Simulation summary

Hf2RhZn in P4/mmm; PET-OMAD-S (machine-learned potential); volume per atom: 17.2 A^3/atom
BaPtO3 in Cmcm; r2SCAN; calculated smallest direct gap: 0.986 eV